Computed values

With Boltzmann equation in r2SCAN+rVV10, we obtain for thallium indium diselenide (TlInSe2) (space group R-3m) (temperature: 300) a mean κ_lat at room temperature obtained by solving the phonon Boltzmann equation with r2SCAN force constants of 1.05 W m-1 K-1, a 300 K lattice thermal conductivity (LTC) in the lowest-κ direction from r2SCAN Boltzmann transport calculations of 0.82 W m-1 K-1, a max/min LTC anisotropy at room temperature (DFT-r2SCAN + BTE) of 1.42, an average phonon linewidth-to-frequency ratio at room temperature from the Boltzmann transport equation with r2SCAN of 5.99 % and a r2SCAN BTE coherent share of κ_lat at room temperature of 15.29 %.

With r²SCAN, we obtain for Zn2AuGaTe4 (space group I-42m) (temperature: 300) a LTC in the direction of easiest heat flow at room temperature from the phonon Boltzmann equation at the r2SCAN level of 1.61 W m-1 K-1, an average lattice thermal conductivity κL at room temperature without isotope scattering (Boltzmann transport equation, r2SCAN) of 1.52 W m-1 K-1, a Γ_4ph/Γ_total of heat-carrying phonons at room temperature (r2SCAN, BTE) of 25.5 %, a thermal-conductivity-weighted median phonon mean free path at room temperature from r2SCAN BTE calculations of 34.1 nm, a lattice contribution to the thermal conductivity along a at room temperature (Boltzmann transport, r2SCAN functional) of 1.61 W m-1 K-1 and a r2SCAN lattice thermal conductivity κL in the b direction at room temperature from the phonon Boltzmann equation of 1.61 W m-1 K-1.

With r²SCAN, we obtain for Ti2Mo9Tc (space group P-3m1) a formation energy of -0.15 eV per atom.

With r²SCAN, we obtain for BaHg2As2 (space group I4_1/amd) a bulk modulus of 28 GPa.

With r2SCAN, quasi-harmonic to first order, we obtain for Al7BN8 (space group Cm) a mean linear thermal expansion coefficient at room temperature from r2SCAN of 3.5 ppm/K, an average linear thermal expansion coefficient from 300 to 1000 K calculated with r2SCAN of 5.5 ppm/K, a thermodynamic Gruneisen parameter γth at room temperature from the r2SCAN meta-GGA of 0.92 and an isochoric temperature derivative of pressure at room temperature from r2SCAN of 2.28 MPa/K.

Calculations on Ge5AsTe4 (space group I4/mmm) with r2SCAN+rVV10 yield a Drude plasma frequency for E ∥ a of 5.58 eV, a b-axis plasma frequency of 5.58 eV, an unscreened plasma frequency along c of 2.26 eV and a maximum directional plasma frequency ωp,max of 5.58 eV.

With Boltzmann equation in PET-MAD, on a structure that the potential relaxed and DFT didn't, we obtain for CsInTe2 (space group C2/c) (temperature: 300) an average phonon linewidth-to-frequency ratio at room temperature from the Boltzmann transport equation with a machine-learned interatomic potential of 18.11 %.

Calculations on Ba3Ta2O7 (space group I4/mmm) with G0W0 from r2SCAN yield a quasiparticle band narrowing at the Fermi energy (G₀W₀ on top of r²SCAN) of 4 %, a width of the occupied bands in r²SCAN-based single-shot GW of 1.15 eV and a quasiparticle renormalization factor Z at EF from G₀W₀ on top of r²SCAN of 0.63.